Computed values

| Formula | Space group | Functional | Result |
|---|---|---|---|
| Cu1 Sc2 | Pnma | r²SCAN | shear modulus 32.1 GPa; Young's modulus 84.6 GPa; Poisson ratio 0.32; density 4.34 g/cm³; hydrostatic bulk modulus 77.3 GPa; universal anisotropy index 1.3 |
| Ti2Ni5Rh | Pbam | r²SCAN | mean Bader basin volume (Ti) 8.8 Å³; mean Bader basin volume (Ni) 12.2 Å³; mean Bader basin volume (Rh) 16.1 Å³ |
| Fr5 N3 Pt3 | P-62m | r2SCAN+rVV10 | nearest neighbours (Pt–N) 1.88 Å; nearest neighbours (Fr–N) 3.23 Å |
| Au1 Sc3 Zn2 | P-3m1 | r²SCAN | interband ε2 (3 eV) 10; interband ε2 (5 eV) 6.9 |
| Hf1 Rh1 Ti2 | P4/mmm | r²SCAN | mean Bader basin volume (Hf) 21.7 Å³; mean Bader basin volume (Ti) 12.2 Å³; mean Bader basin volume (Rh) 21.7 Å³ |
| Ba1 K2 O4 Os1 | I-4m2 | r2SCAN shifted to the HSE06 gap | refractive index at long wavelengths 2.00; electronic permittivity 4.00; refractive index at 589 nm 2.10; birefringence at long wavelengths 0.221; birefringence at 589 nm 0.217; onset of direct absorption at 1 per μm 1.98 eV |
| La2 Mg3 Ru2 | C2/m | r²SCAN | mean Bader basin volume (La) 24.5 Å³; mean Bader basin volume (Mg) 13.0 Å³; mean Bader basin volume (Ru) 38.5 Å³ |
| Au6 Y1 Zn6 | Immm | r²SCAN | states at the Fermi level 0.30 per eV per atom |
| CaMg4 | Immm | r²SCAN | interband ε2 (0.5 eV) 68; interband ε2 (0.75 eV) 78; interband ε2 (1 eV) 34; interband ε2 (1.25 eV) 25; interband ε2 (1.5 eV) 20; interband ε2 (2 eV) 13 |
| In9 Sr1 Zn3 | C2/m | r²SCAN | field gradient Vzz (Sr) 2.73 ×10²¹ V/m²; field gradient's asymmetry (Sr) 0.73; quadrupole coupling size (Sr) 20.1 MHz; highest NQR line (Sr) 3.20 MHz |
| As1 I2 N1 Zn4 | I-4 | r²SCAN | nearest neighbours (Zn–N) 1.92 Å; nearest neighbours (Zn–As) 2.36 Å; nearest neighbours (Zn–I) 2.92 Å |
| CH3O3PPb | R-3 | r2SCAN+rVV10 | calculated band gap 4.60 eV |